GGA-PBE predicts that rhombohedral Ti$_{5}$V$_{2}$C$_{2}$N$_{5}$ in R3m, rhombohedral has a N(E) within ~0.4 eV of E$_{F}$ of 0.457 states/eV per atom. rev-vdW-DF2 gives NbSn3S7Se in P3m1 a N(E) within ~0.4 eV of E$_{F}$ of 0.229 states/eV per atom. GGA-PBE predicts that Ti8C5 in R-3m (+0.5% biaxial strain in the (0001) plane) has a N(E) within ~0.4 eV of E$_{F}$ of 0.493 states/eV per atom. GGA-PBEsol gives orthorhombic MoCr$_{3}$O$_{8}$ in Cmmm, orthorhombic (at 1.5 GPa) a N(E) within ~0.4 eV of E$_{F}$ of 0.362 states/eV per atom, a spin polarization near the Fermi level of 75.62 % and a highest spin magnetic moment among all atomic sites of 2.507 μ_B. PBE+D3 gives orthorhombic Hg$_{2}$NaAlAs$_{2}$ in Ibam, orthorhombic (same cell size and shape as K$_{2}$NaAlAs$_{2}$) a N(E) within ~0.4 eV of E$_{F}$ of 0.368 states/eV per atom. PBE+D4 gives trigonal Li$_{4}$CSe$_{6}$O in P31m, trigonal (same cell size and shape as Li$_{4}$CS$_{6}$O) (remark: doubtful) a N(E) within ~0.4 eV of E$_{F}$ of 0.280 states/eV per atom. rev-vdW-DF2 predicts that Ga6SbBi5 in Cm (remark: doubtful) has a N(E) within ~0.4 eV of E$_{F}$ of 0.104 states/eV per atom. GGA-PBEsol predicts that monoclinic Hf$_{2}$ZrNbO$_{8}$ in P2, monoclinic (remark: doubtful) has a N(E) within ~0.4 eV of E$_{F}$ of 0.334 states/eV per atom. PBE+D3(BJ) gives trigonal Pt$_{4}$S$_{3}$Se$_{5}$ in P3m1, trigonal (biaxially strained by -1.6% in the (0001) plane) a N(E) within ~0.4 eV of E$_{F}$ of 0.209 states/eV per atom, an energy difference ΔE with respect to the unstrained lattice of 6.298 meV/atom and a mean in-plane normal stress in the tension-positive convention of -3.341 GPa. r²SCAN+D3(BJ) predicts that trigonal HfZrTi$_{2}$Se$_{8}$ in P3m1, trigonal (biaxially strained by -1% in the (0001) plane) has a N(E) within ~0.4 eV of E$_{F}$ of 0.201 states/eV per atom, an energy difference ΔE with respect to the unstrained lattice of 2.347 meV/atom and a mean in-plane normal stress in the tension-positive convention of -1.438 GPa. GGA-PBEsol gives monoclinic TaMoC$_{2}$ in C2/m, monoclinic a N(E) within ~0.4 eV of E$_{F}$ of 0.426 states/eV per atom. r²SCAN+rVV10 gives trigonal B$_{2}$NSb in P3m1, trigonal (at 2 GPa) (remark: doubtful: the average over energy may be far from the value at the Fermi level itself, and can even change the other way) a N(E) within ~0.4 eV of E$_{F}$ of 0.243 states/eV per atom. rev-vdW-DF2 predicts that orthorhombic SbBN$_{2}$ in Cmm2, orthorhombic (same cell size and shape as AlBN$_{2}$) has a N(E) within ~0.4 eV of E$_{F}$ of 0.220 states/eV per atom. GGA-PBEsol gives hexagonal Ta$_{2}$Nb$_{2}$VMoN$_{6}$ in P$\bar{6}$, hexagonal (+1% [0001] uniaxial strain) a N(E) within ~0.4 eV of E$_{F}$ of 0.351 states/eV per atom, an energy difference ΔE with respect to the unstrained lattice of 1.768 meV/atom and a tension-positive uniaxial stress of 5.388 GPa. r²SCAN+D3(BJ) gives orthorhombic NbMoReWS$_{8}$ in Pmm2, orthorhombic (ε$_{biax}$ = +2% in the (010) plane, all other strains zero) a N(E) within ~0.4 eV of E$_{F}$ of 0.305 states/eV per atom, an energy difference ΔE with respect to the unstrained lattice of 10.88 meV/atom and a mean in-plane normal stress in the tension-positive convention of 4.957 GPa. GGA-PBE predicts that monoclinic NbVN$_{2}$ in Cm, monoclinic has a N(E) within ~0.4 eV of E$_{F}$ of 0.186 states/eV per atom and an E − E(Pmm2 ordering) of -9.670 meV/atom.